Simulation summary

* orthorhombic Ru₂PrSi₂ [Fddd, orthorhombic], (111) surface: r2SCAN meta-GGA surface energy γ 1.54 J/m2
* Hf2S [P63/mmc], (20-21) surface: r2SCAN+rVV10 surface energy γ 1.92 J/m2
* YScNb18V18C38 [R-3], (10-11) surface: r2SCAN meta-GGA surface energy γ 2.09 J/m2
* RaSn2Se5 [Pbam], (010) surface: r2SCAN+rVV10 surface energy γ 0.40 J/m2
* V3WRe5Al [I4/mmm], (107) surface: r2SCAN meta-GGA surface energy γ 3.64 J/m2
* ZrNb3C4 [R-3m], (01-18) surface: r2SCAN meta-GGA surface energy γ 1.60 J/m2
* tetragonal ZnCd₂MgS₄ [I4̄, tetragonal], (114) surface: r2SCAN+rVV10 surface energy γ 0.86 J/m2
* tetragonal Al₂BeC₂ [I4̄2d, tetragonal], (111) surface: r2SCAN meta-GGA (remark: may be polar) surface energy γ 2.33 J/m2
* tetragonal Be₂ZnO₃ [I4̄m2, tetragonal], (116) surface: r2SCAN meta-GGA surface energy γ 1.21 J/m2
* orthorhombic WLa₂O₆ [Ccce, orthorhombic], (001) surface: r2SCAN meta-GGA surface energy γ 0.84 J/m2
* Ti₂SiC MAX phase, (202̄1) surface: r2SCAN+rVV10 surface energy γ 2.38 J/m2
* rhombohedral Bi₂Y₅Te₄ [R3̄m, rhombohedral], (0001) surface: r2SCAN+rVV10 surface energy γ 0.13 J/m2
* tetragonal ZnPt₆Sc [P4/mmm, tetragonal], (112) surface: r2SCAN meta-GGA surface energy γ 1.79 J/m2
* orthorhombic Ge₂ON₂ [Imm2, orthorhombic], (110) surface: r2SCAN+rVV10 (remark: may be polar) surface energy γ 2.08 J/m2
* tetragonal Ba₅Ge₃ [I4/mcm, tetragonal], (112) surface: r2SCAN meta-GGA surface energy γ 0.44 J/m2
* cubic tin tungstate, (201) surface: r2SCAN+U+rVV10 surface energy γ 0.41 J/m2
* monoclinic IrLiSi₂O₆ [C2/c, monoclinic], (021) surface: r2SCAN meta-GGA surface energy γ 1.40 J/m2
* cubic Ti₄CuS₈ [F4̄3m, cubic], (100) surface: r2SCAN meta-GGA surface energy γ 0.36 J/m2
* rhombohedral Pd₂Y₃ [R3̄, rhombohedral], (0001) surface: r2SCAN meta-GGA surface energy γ 1.09 J/m2
* C14 MgCo2 [P63/mmc], (10-12) surface: r2SCAN meta-GGA surface energy γ 1.81 J/m2
* triclinic Hg₃As₄O₁₂I₂ [P1̄, triclinic], (001) surface: r2SCAN+rVV10 surface energy γ 0.11 J/m2
* triclinic Ti₂ZrO₆ [P1, triclinic], (113) surface: r2SCAN meta-GGA surface energy γ 1.18 J/m2
* orthorhombic InLaSrBaO₅ [Pnma, orthorhombic], (010) surface: r2SCAN meta-GGA surface energy γ 0.99 J/m2
* NaPt2Al [Cmcm], (010) surface: r2SCAN+rVV10 surface energy γ 0.89 J/m2